| crystal | symmetry | case | method | energy of formation [eV] |
|---|---|---|---|---|
| B20 CoSi | P213 | neutral Si-on-Co antisite, 32-atom cell, Si-rich | MACE-MPA-0 (machine-learned potential) | 2.1 |
| Pt2CuAl6 | P-3m1 | neutral Cu vacancy, pure-element reservoirs, 36-atom supercell | PET-OMAD-S (machine-learned potential) | 1.5 |